According to Boltzmann equation in the hybrid HSE06, Pt₂Ga₂O₇ (C2/m, #12) (temperature: 300) has a HSE06-BTE ⟨κ_l⟩ at 300 K of 17.53 W/m-K, a smallest eigenvalue of the HSE06 κ_l tensor at 300 K of 6.32 W/m-K, a HSE06 anisotropy ratio (max/min) of the lattice thermal conductivity at 300 K of 5.9, a mode-averaged phonon linewidth normalized by frequency at 300 K with the HSE06 hybrid functional of 1.0 % and a ratio of coherences' conductivity κ_C to total lattice thermal conductivity at 300 K (Boltzmann equation, HSE06) of 1.40 %. According to Boltzmann equation in the hybrid HSE06, Cd₂Se₇O₁₆ (P1, #1) (temperature: 300) has a HSE06-BTE ⟨κ_l⟩ at 300 K of 0.57 W/m-K, a lowest principal lattice thermal conductivity (LTC) at 300 K from an HSE06 phonon BTE calculation of 0.47 W/m-K, a max-to-min anisotropy ratio of the phonon thermal conductivity at 300 K from HSE06 BTE calculations of 1.50, a mode-averaged relative phonon linewidth ⟨Γ/ω⟩ (HSE06 + BTE, 300 K) of 7.28 % and a ratio of coherences' conductivity κ_C to total lattice thermal conductivity at 300 K (Boltzmann equation, HSE06) of 57.53 %. At the Boltzmann equation in the hybrid HSE06 level, ZrSnO₄ (Cmmm, #65) (temperature: 300) shows a HSE06-BTE ⟨κ_l⟩ at 300 K of 30.33 W/m-K, a lowest principal lattice thermal conductivity (LTC) at 300 K from an HSE06 phonon BTE calculation of 24.41 W/m-K, a max-to-min anisotropy ratio of the phonon thermal conductivity at 300 K from HSE06 BTE calculations of 1.68, a mode-averaged relative phonon linewidth ⟨Γ/ω⟩ (HSE06 + BTE, 300 K) of 1.26 % and a ratio of coherences' conductivity κ_C to total lattice thermal conductivity at 300 K (Boltzmann equation, HSE06) of 1.04 %. At the Boltzmann equation in the hybrid HSE06 level, GeAs (Pbam, #55) (temperature: 300) shows a HSE06-BTE ⟨κ_l⟩ at 300 K of 16.22 W/m-K, a lowest principal lattice thermal conductivity (LTC) at 300 K from an HSE06 phonon BTE calculation of 4.48 W/m-K, a max-to-min anisotropy ratio of the phonon thermal conductivity at 300 K from HSE06 BTE calculations of 7.93, a mode-averaged relative phonon linewidth ⟨Γ/ω⟩ (HSE06 + BTE, 300 K) of 0.39 % and a ratio of coherences' conductivity κ_C to total lattice thermal conductivity at 300 K (Boltzmann equation, HSE06) of 0.36 %.